Compound  System  Theory  Remark  Loss of infrared intensity per cell, expressed as that of a single line of equal height [km/mol]
α-cristobalite SiO2(101) with 4.9 single silanols per nm²  loss peak (mostly the O-H stretch of OH bonded to Si) in the infrared difference spectrum (after less before, reacting groups only, field normal to the surface, 20 cm-1 line width) of the step O-H* + Si(nPr)(OMe)3 → O-Si(nPr)(OMe)2* + MeOH, 1.6 nm² cell  r2SCAN+rVV10  not checked against measurements; the product may have lower forms  11